DFT results

Q: What does DD-RSH-CAM give for Rh_Mg in cubic ordered Mg₀.₂₅Zn₀.₇₅Se (P4̄3m) (atomically ordered alloy) (remark: less sure for a partly filled d or f shell; a charge may not be stable)?
A: The ε(+/2+) − Ev is 0.13 eV and the Ec − ε(+/2+) is 3.25 eV.

Q: What does HISS give for V_Se in sphalerite ZnSe (net magnetization 1 μB (q = +1), 0 μB (q = 0)) (remark: one charge is never the lowest (negative U); this method missed its lab check)?
A: The ε(0/+) − Ev is 1.38 eV and the Ec − ε(0/+) is 1.49 eV.

Q: What does HISS give for Sr_Ga in monoclinic Ga₂O₃ (Ga sublattice position coordinated by 6 O atoms, mean separation 2.00 Å, total spin magnetization 1 μB (charge state 0), 0 μB (charge state -1)) (remark: the same atoms are lower as another defect; this method missed its lab check)?
A: The ε(−/0) − Ev is 1.45 eV and the Ec − ε(−/0) is 3.94 eV.

Q: What does DD-r²SCAN give for a silicon-on-carbon antisite defect neighboring substitutional vanadium on the silicon site in 4H-SiC (P6₃mc) (ground-state structure at each charge state q) (remark: not checked against measurements)?
A: The ε(0/+) − Ev is 1.51 eV, the rate of change with pressure of ET − EV for the (+1/0) level is 11 meV/GPa and the linear pressure coefficient of E_CBM − ε(+1/0) is -8 meV/GPa.